Simulation summary

Mg3Lu4Al [P4/mmm] (+2.4% biaxial strain parallel to (001), zero out-of-plane strain) was studied in DFT-r2SCAN, where its density of electronic states g(E) within roughly 0.2 eV on either side of the Fermi level equals 0.730 states/eV per atom, its elastic strain energy equals 9.721 meV atom⁻¹ and its direction-averaged in-plane stress σ_ip (positive for tension) equals 2.567 GPa.
K2TiN2 [P-3m1] was studied in r2SCAN+SOC, where its density of electronic states g(E) within roughly 0.2 eV on either side of the Fermi level equals 0.455 states/eV per atom.
h-W2N3 (uniaxial [0001] strain of +3.6%) was studied in r2SCAN+D3(BJ), where its density of electronic states g(E) within roughly 0.2 eV on either side of the Fermi level equals 0.355 states/eV per atom, its elastic strain energy equals 3.475 meV atom⁻¹ and its uniaxial stress (tension positive) equals 2.386 GPa.
Within HSE12+SOC, CuZnGa2 [Cmcm] (under biaxial strain of -1% in the (010) plane) is found to have a density of electronic states g(E) within roughly 0.2 eV on either side of the Fermi level of 0.229 states/eV per atom, an elastic strain energy of 1.895 meV atom⁻¹ and a direction-averaged in-plane stress σ_ip (positive for tension) of -1.622 GPa.
Ag7Al [Fmmm] (sheared by +3% between the [010] and [100] axes) was studied in optB88-vdW, where its density of electronic states g(E) within roughly 0.2 eV on either side of the Fermi level equals 0.280 states/eV per atom.
Within DFT-PBEsol, Fe4Pt3Pd [Pmmm] is found to have a density of electronic states g(E) within roughly 0.2 eV on either side of the Fermi level of 0.655 states/eV per atom, a spin polarisation of the electronic states near the Fermi level of -38.34 %, a Hill shear modulus of 105.4 GPa, an E_VRH of 273.2 GPa, a max. atomic spin moment m_s of 2.948 μ_B and a VRH Poisson's ratio of 0.296.
Within DFT-r2SCAN, Mg8Al [I4/mmm] is found to have a density of electronic states g(E) within roughly 0.2 eV on either side of the Fermi level of 0.357 states/eV per atom, a Hill shear modulus of 25.03 GPa, an E_VRH of 62.79 GPa, an elastic constant C11 of 81.09 GPa, an elastic constant C12 of 14.74 GPa and an elastic constant C13 of 31.22 GPa.
Within r2SCAN+D3(BJ), SnTiS2Se2 [P-1] is found to have a density of electronic states g(E) within roughly 0.2 eV on either side of the Fermi level of 0.202 states/eV per atom.
AgCu4NiAl2 [Pm] (same cell size and shape as AgCu4NiSn2) was studied in DFT-PBEsol, where its density of electronic states g(E) within roughly 0.2 eV on either side of the Fermi level equals 0.410 states/eV per atom.
Mg2ScCd [I4/mmm] was studied in DFT-PBEsol, where its density of electronic states g(E) within roughly 0.2 eV on either side of the Fermi level equals 0.483 states/eV per atom.
Within vdW-DF-C09, CoTi2Te4 [C2/m] is found to have a density of electronic states g(E) within roughly 0.2 eV on either side of the Fermi level of 0.745 states/eV per atom.
Within v2-sregTM, NiAl3 [Pmmm] (-2.4% biaxial strain in the (010) plane, other dimensions held) is found to have a density of electronic states g(E) within roughly 0.2 eV on either side of the Fermi level of 0.402 states/eV per atom and an average Fermi velocity of 7.161 10⁵ m/s.
Within rev-vdW-DF2, PbHgSe2 [Amm2] (at 1 GPa) is found to have a density of electronic states g(E) within roughly 0.2 eV on either side of the Fermi level of 0.322 states/eV per atom and an average Fermi velocity of 4.064 10⁵ m/s.
Nb4Al3 [I4/mmm] (+1.5% biaxial strain in the (001) plane) was studied in mTASK, where its density of electronic states g(E) within roughly 0.2 eV on either side of the Fermi level equals 0.793 states/eV per atom.
Cr3Si-type Mo3Pt (under an applied pressure of 20 GPa) was studied in AM05, where its density of electronic states g(E) within roughly 0.2 eV on either side of the Fermi level equals 0.908 states/eV per atom.
Within DFT-r2SCAN, Pt5Si [P-62m] is found to have a density of electronic states g(E) within roughly 0.2 eV on either side of the Fermi level of 0.812 states/eV per atom.
Within MS1, Cu2GeTe3 [Imm2] is found to have a density of electronic states g(E) within roughly 0.2 eV on either side of the Fermi level of 0.163 states/eV per atom.
Within AM05, VTi2Si2C5 [P3m1] (under biaxial strain of -1.5% in the (11-20) plane) is found to have a density of electronic states g(E) within roughly 0.2 eV on either side of the Fermi level of 0.532 states/eV per atom and a max. atomic spin moment m_s of 0.000 μ_B.
Within r2SCAN+D3(BJ), Zr4V5 [I4/mmm] (same cell size and shape as Ta4V5) (remark: doubtful: the cells may be in different spin or electronic states, so their differences needn't come from the stated change) is found to have a density of electronic states g(E) within roughly 0.2 eV on either side of the Fermi level of 1.308 states/eV per atom.
Within DFT (LDA), BaPdZn3 [Pm-3m] (under an applied pressure of 2 GPa) is found to have a density of electronic states g(E) within roughly 0.2 eV on either side of the Fermi level of 0.550 states/eV per atom.
TiRu2RhAl2 [P4mm] was studied in DFT-PBEsol, where its density of electronic states g(E) within roughly 0.2 eV on either side of the Fermi level equals 0.340 states/eV per atom.
Within DFT-HSE06, PdAuGa2 [P4/mmm] is found to have a density of electronic states g(E) within roughly 0.2 eV on either side of the Fermi level of 0.227 states/eV per atom, a Hill shear modulus of 16.58 GPa, an E_VRH of 47.65 GPa, an elastic constant C11 of 143.5 GPa, an elastic constant C12 of 114.4 GPa and an elastic constant C13 of 117.2 GPa.
Ti6AlSnC2 [Fm-3m] was studied in DFT-HSE06, where its density of electronic states g(E) within roughly 0.2 eV on either side of the Fermi level equals 0.450 states/eV per atom.
Within DFT-r2SCAN, Fe4CoPd2Ni [I4/mmm] (under biaxial strain of -1.2% in the (001) plane) is found to have a density of electronic states g(E) within roughly 0.2 eV on either side of the Fermi level of 0.815 states/eV per atom, a spin polarisation of the electronic states near the Fermi level of -68.09 %, a max. atomic spin moment m_s of 3.102 μ_B, a local orbital moment on the most magnetic species of 0.059 μ_B, an elastic strain energy of 1.630 meV atom⁻¹ and a direction-averaged in-plane stress σ_ip (positive for tension) of -1.870 GPa.